compound & space group & case & theory & remark & result & experiment \\
\hline
Ti3Pt3Ge2C & I-4m2 & - & r²SCAN & doubtful & mean clamped-ion dielectric constant 18.84; direction-averaged n(0) 4.340 & - \\
Na$_{5}$RbH$_{6}$ & P$\bar{6}$2m & - & GGA-PBEsol & - & mean clamped-ion dielectric constant 3.275; direction-averaged n(0) 1.810; linear birefringence (e-ray index minus o-ray index) 0.006 & - \\
Sc$_{3}$LuS$_{3}$O$_{4}$ & Amm2 & - & GGA-PBEsol & - & mean clamped-ion dielectric constant 7.892; direction-averaged n(0) 2.809 & - \\
SrCa2MgO4 & Cmmm & - & LDA & - & mean clamped-ion dielectric constant 3.843; direction-averaged n(0) 1.960 & - \\
Sc$_{3}$LuS$_{4}$F$_{4}$ & I4mm & +0.75% biaxial strain in the (110) plane & GGA-PBEsol & doubtful & mean clamped-ion dielectric constant 8.095; direction-averaged n(0) 2.845 & - \\
KCu2BiCl6 & R-3 & - & r²SCAN & - & mean clamped-ion dielectric constant 3.568; direction-averaged n(0) 1.889; linear birefringence (e-ray index minus o-ray index) -0.325 & - \\
NaKTeCl$_{6}$ & P312 & - & GGA-PBEsol & - & mean clamped-ion dielectric constant 2.991; direction-averaged n(0) 1.729; linear birefringence (e-ray index minus o-ray index) -0.059 & - \\
WMo$_{3}$O$_{12}$ & Cm & at 2 GPa & GGA-PBEsol & doubtful & mean clamped-ion dielectric constant 5.992; direction-averaged n(0) 2.448 & - \\
Zn$_{3}$Ba$_{3}$AsP$_{2}$H$_{3}$ & R3 & - & r2SCAN+D3(BJ) & - & mean clamped-ion dielectric constant 8.951; direction-averaged n(0) 2.992 & - \\
CdInGaSe2Te2 & C2 & at 4 GPa & GGA-PBEsol & doubtful & mean clamped-ion dielectric constant 10.00; direction-averaged n(0) 3.163 & - \\
TaIn$_{3}$S$_{4}$ & I$\bar{4}$3m & - & EV93 & - & mean clamped-ion dielectric constant 7.417; direction-averaged n(0) 2.723; linear birefringence (e-ray index minus o-ray index) 0.000 & - \\
RbK3Br4F4 & Amm2 & - & GGA-PBEsol & - & mean clamped-ion dielectric constant 2.852; direction-averaged n(0) 1.689 & - \\
Al$_{3}$Ir$_{3}$TiHf$_{2}$Mg$_{3}$ & Imm2 & +1.5% biaxial strain in the (001) plane, other dimensions held & GGA-PBEsol & doubtful & mean clamped-ion dielectric constant 19.71; direction-averaged n(0) 4.440 & - \\
chalcopyrite zinc silicon diarsenide & - & - & GGA-PBEsol & doubtful & mean clamped-ion dielectric constant 12.95; direction-averaged n(0) 3.599 & electronic permittivity = 10.475 (along c), refractive index = 3.19 (chalcopyrite, at 10600 nm) \\
copper indium selenide & I$\bar{4}$2m & - & GGA-PBEsol & - & mean clamped-ion dielectric constant 7.928; direction-averaged n(0) 2.816 & CuInSe2 (I-42d): electronic permittivity = 8.1 (high frequency); CuInSe2 (chalcopyrite, I-42d): refractive index = 2.7 (at 1400 nm, 300 K) \\
Mg$_{2}$CaAsP & P$\bar{3}$m1 & 2 + 2 superlattice & GGA-PBEsol & - & mean clamped-ion dielectric constant 8.643; directionally averaged lattice thermal conductivity κ$_{L}$ at 300 K 4.997 W/m·K; lattice thermal conductivity perpendicular to the c axis at 300 K 5.578 W/m·K; κ$_{L}$ along the c axis at 300 K 3.836 W/m·K; Tr(κ$_{L}$)/3 at 300 K with zero isotopic mass variance 5.058 W/m·K; direction-averaged n(0) 2.940 & - \\
double perovskite TaScBa$_{2}$O$_{6}$ & Fm$\bar{3}$m & - & r²SCAN & - & mean clamped-ion dielectric constant 4.552; direction-averaged n(0) 2.134; linear birefringence (e-ray index minus o-ray index) 0.000 & - \\
Cs2CaThSe4 & P2/m & - & GGA-PBEsol & - & mean clamped-ion dielectric constant 5.268; direction-averaged n(0) 2.295 & - \\
Lu$_{3}$LaN$_{2}$Se$_{2}$F$_{2}$ & Cm & - & GGA-PBEsol & - & mean clamped-ion dielectric constant 6.300; direction-averaged n(0) 2.510 & - \\
KAsTe$_{2}$ & R3m & - & AK13 & - & mean clamped-ion dielectric constant 12.23; direction-averaged n(0) 3.498 & - \\
thallous chloroplatinate & Fm$\bar{3}$m & - & r²SCAN & - & mean clamped-ion dielectric constant 4.065; direction-averaged n(0) 2.016; linear birefringence (e-ray index minus o-ray index) 0.000 & - \\
PbAsO2I & Cmcm & - & GGA-PBEsol & - & mean clamped-ion dielectric constant 6.957; direction-averaged n(0) 2.638 & - \\
Ca2AgO6I & R3 & - & LDA & - & mean clamped-ion dielectric constant 3.949; direction-averaged n(0) 1.987 & - \\
MgZnTe2 & Pmc21 & +2.4% biaxial strain in the (100) plane, other dimensions held & r2SCAN+D3(BJ)-ATM & - & mean clamped-ion dielectric constant 6.180; direction-averaged n(0) 2.486 & - \\
SrGeO2 & Pmmn & - & GGA-PBEsol & - & mean clamped-ion dielectric constant 4.048; direction-averaged n(0) 2.012 & - \\
AgYSr$_{2}$Se$_{4}$ & P2/m & at 4 GPa & GGA-PBEsol & doubtful & mean clamped-ion dielectric constant 7.602; direction-averaged n(0) 2.757 & - \\
CdBaOPo & P6$_{3}$mc & +1.5% biaxial strain in the (10-10) plane & r2SCAN+D3(BJ)-ATM & doubtful & mean clamped-ion dielectric constant 6.436; direction-averaged n(0) 2.537 & - \\
Rb2NaRhI4Br2 & C2/m & - & r2SCAN+D3(BJ) & - & mean clamped-ion dielectric constant 3.963; direction-averaged n(0) 1.991 & - \\
Sc2ZnSnN4 & Pm & - & GGA-PBEsol & doubtful & mean clamped-ion dielectric constant 7.203; direction-averaged n(0) 2.684 & - \\
LiIrSe2 & R-3m & +3% biaxial strain in the (11-20) plane & GGA-PBEsol & doubtful & mean clamped-ion dielectric constant 13.96; direction-averaged n(0) 3.736 & - \\
Zn$_{4}$SnTe$_{2}$Se$_{3}$ & Cm & - & HLE16 & - & mean clamped-ion dielectric constant 6.418; direction-averaged n(0) 2.533 & - \\
SrBaSi$_{8}$O$_{18}$ & P312 & - & r2SCAN+D3(BJ)-ATM & - & mean clamped-ion dielectric constant 2.718; direction-averaged n(0) 1.649; linear birefringence (e-ray index minus o-ray index) -0.020 & - \\